{"compound": "CuZn2AsO6", "space_group": "C2/c", "method": "HSE06", "computed lowest direct bandgap [eV]": 2.44, "computed band gap including spin-orbit coupling [eV]": 2.35}
{"compound": "TlNdSe2", "space_group": "R-3m", "method": "GW (G0W0 from r²SCAN)", "remark": "4f levels left out", "computed lowest direct bandgap [eV]": 3.19, "QP renormalization factor Z_VBM": 0.79, "quasiparticle residue at the bottom of the conduction band": 0.79, "computed band gap including spin-orbit coupling [eV]": 2.24, "computed min. direct gap (incl. SOC) [eV]": 3.03}
{"compound": "MgZnF4", "space_group": "Pnc2", "method": "HSE06", "computed lowest direct bandgap [eV]": 7.34, "computed band gap including spin-orbit coupling [eV]": 7.30}
{"compound": "UO2", "space_group": "#225", "method": "HSE06", "computed lowest direct bandgap [eV]": 2.47, "experiment": "band gap = 2.1 eV"}